{"formula": "BaIrRhB2", "sg": "I-4m2, #119", "xc": "MS-B86bl", "density of states N(E) averaged over approximately E_F ± 0.2 eV [states/eV per atom]": 0.225}
{"formula": "(001) VOF surface", "sg": "P4_12_12, #92", "case": "4.6 Å thick film", "xc": "WC", "density of states N(E) averaged over approximately E_F ± 0.2 eV [states/eV per atom]": 0.575, "spin polarisation near the Fermi level [%]": 100, "largest local magnetic moment (spin contribution) [Bohr magnetons]": 1.896}
{"formula": "(11-20) TiNbCAs surface", "sg": "P-3m1, #164", "case": "8.1 Å thick film", "xc": "r²SCAN+D3(BJ)-ATM", "density of states N(E) averaged over approximately E_F ± 0.2 eV [states/eV per atom]": 0.339}
{"formula": "(110) V3Ni2 surface", "sg": "I4/mmm, #139", "case": "5.3 Å thick film", "xc": "PBEsol", "density of states N(E) averaged over approximately E_F ± 0.2 eV [states/eV per atom]": 1.321}
{"formula": "WRu3Al2", "case": "(110) film, thickness ≈ 8 Å, indexed as {110} in the underlying cubic cell", "xc": "HISS", "density of states N(E) averaged over approximately E_F ± 0.2 eV [states/eV per atom]": 0.386}
{"formula": "ZrCuSn", "sg": "P-6m2", "case": "(11-20) surface, 4.4 Å film", "xc": "PBEsol", "density of states N(E) averaged over approximately E_F ± 0.2 eV [states/eV per atom]": 0.820}
{"formula": "(100) Pd8SbSe2 surface", "sg": "C2/m, #12", "case": "7.0 Å thick film", "xc": "r²SCAN", "density of states N(E) averaged over approximately E_F ± 0.2 eV [states/eV per atom]": 0.374}
{"formula": "(100) MoPt4 surface", "sg": "I4/m, #87", "case": "12.4 Å thick film", "xc": "GAM", "density of states N(E) averaged over approximately E_F ± 0.2 eV [states/eV per atom]": 0.805}
{"formula": "PdAuSn6Sb2", "case": "(100) film, slab thickness of about 12 Å, indexed in the ordered cell, Sn atoms nearest the surface replaced with Pb", "xc": "BEEF-vdW", "density of states N(E) averaged over approximately E_F ± 0.2 eV [states/eV per atom]": 0.392}
{"formula": "(010) Ag4Al3 surface", "sg": "Cm, #8", "case": "4.4 Å thick film", "xc": "r²SCAN+D3(BJ)", "density of states N(E) averaged over approximately E_F ± 0.2 eV [states/eV per atom]": 0.421}
{"formula": "(110) Ti3Pd2 surface", "sg": "P4/mmm, #123", "case": "8.0 Å thick film", "xc": "PBEsol", "density of states N(E) averaged over approximately E_F ± 0.2 eV [states/eV per atom]": 1.340, "spin polarisation near the Fermi level [%]": 0.30}
{"formula": "(10-10) CaVGe3 surface", "sg": "P6_3/mmc, #194", "case": "21.3 Å thick film", "xc": "r²SCAN", "density of states N(E) averaged over approximately E_F ± 0.2 eV [states/eV per atom]": 0.314}